Computed values

crystal & symmetry & measured & functional & ΔH_f [eV per atom] \\
\hline
portlandite (calcium hydroxide) & - & formation enthalpy -986.09 kJ/mol (portlandite, 298 K) & r2SCAN+rVV10 & -2.05 \\
ErYRh2 & Fm-3m & - & DFT-r2SCAN & -0.94 \\
Ba2Ge2Mg & Cmcm, #63 & - & DFT-r2SCAN & -0.66 \\
CaPd2Si2 & I4/mmm, #139 & - & DFT-r2SCAN & -0.81 \\
Ga5Te8 & P-42m, #111 & - & DFT-r2SCAN & -0.35 \\
Hf2N2Po & P-3m1, #164 & - & r2SCAN+rVV10 & -1.54 \\
Ge2LaNiZn & I4mm, #107 & - & DFT-r2SCAN & -0.60 \\
Be2N2Th & P-3m1, #164 & - & DFT-r2SCAN & -1.07 \\
alpha-Cs2CdI4 & P21/m & - & r2SCAN+rVV10 & -1.35 \\
Al2Cs2O10Si3 & Fdd2, #43 & - & DFT-r2SCAN & -3.04 \\
CoCuGa3 & P-3m1 & - & DFT-r2SCAN & -0.19 \\
O4Rb2Zn3 & C2/c, #15 & - & r2SCAN+rVV10 & -1.60 \\